Calculated properties

With MACE-MPA-0 (machine-learned potential), we obtain for SrCo3O4 in Cmmm a min. optical phonon freq. at Γ (imag. as negative) of 44.32 cm-1. With DFT (r2SCAN), we obtain for In$_3$BN$_4$ in P$\bar{6}$m2 a DOS near E$_F$ (about ±0.2 eV) of 0.188 states/eV per atom. When Kr (solid, Fm-3m) is measured, the exciton binding energy is 1.5 eV (single crystal, n=1 Frenkel exciton) and the refractive index is 1.367 (at 589 nm, 67 K). With HSE06+BSE, we obtain for Kr in P6$_3$/mmc a binding energy E$_b$ of the lowest-energy direct exciton of 2.048 eV, a spectral position of the lowest-energy bright exciton of 6.595 eV and a n(589 nm) with excitonic effects of 1.445. With SevenNet-0 (machine-learned potential), we obtain for Pb2MgSi2O7 in P-421m a Voigt–Reuss–Hill shear modulus of 30.54 GPa, a modulus of elasticity (Hill average) of 79.19 GPa, a C11 of 107.9 GPa, a C12 of 51.92 GPa, a C13 of 38.92 GPa and a C33 of 109.0 GPa. Calculations on NaCu$_3$ZrSe$_2$S$_2$ in Cmm2 with vdW-DF-cx yield an E$_{form}$ of -0.74 eV atom⁻¹. With vdW-DF2, we obtain for alpha-CO in P213 (at 0.5 GPa) a mean atomic volume of 19.1 Å^3/atom. With hybrid DFT (HSE06), we obtain for SrMoF$_6$ in C2/m a magnetic moment per atom of 0.25 μB per atom. With DFT-PBEsol, we obtain for ordered Mg$_{0.4}$Cd$_{0.2}$Hg$_{0.4}$Te in C222$_1$ an E$_{form}$ of -0.46 eV atom⁻¹. With MGGAC, we obtain for Hf$_2$TeSeH$_2$Br$_2$ in Pm a hole effective mass m$_h$* harmonically averaged over directions of 0.772 m₀ and a median optical transition energy of 5.718 eV. With DFT-PBEsol, we obtain for ScTi$_3$Bi$_2$P$_2$ in P$\bar{6}$m2 (P3m1 ordering, 28% unlike pairs) (remark: doubtful: a label or description may not fit the structure that was computed) an E$_{form}$ of -0.91 eV atom⁻¹. With PET-OMAD-S (machine-learned potential), we obtain for Zr$_2$VSi$_2$ in P4/mbm an E$_{form}$ of -0.84 eV atom⁻¹. With hybrid DFT (HSE06), we obtain for CeIrAl4Ga2 in P4/mmm (+6.75% shear strain between [110] and [001]) a calculated band gap of 0.00 eV.